compound; symmetry; case; method; T_N^MF (HSE06, energy mapping) [K]; paramagnetic Curie temperature θp by energy-mapping analysis with HSE06 [K]; magnon bandwidth from HSE06 energy mapping [meV]; magnon velocity from HSE06 energy mapping [km s⁻¹]
α-sodium ferrite; R-3m; transition: Néel; HSE06 fit to orders; 135; 131; 22; 0.4